Simulation summary

Mg4Cr2Ag3 (C2/m, #12) by PBE => net magnetization 0.00 μB/atom
Cr3Te4 (C2/m), -3% biaxial strain in the (010) plane by PBE => net magnetization 1.42 μB/atom [observed: unstrained Cr3Te4 (monoclinic, C2/m): saturation moment per atom = 0.986 μB]
beta-MnO2 (P4_2/mnm, #136) by r2SCAN (remark: not the ground state) => net magnetization 1.00 μB/atom
CsCl-type CoSi (Pm-3m) by HSE06 => net magnetization 0.47 μB/atom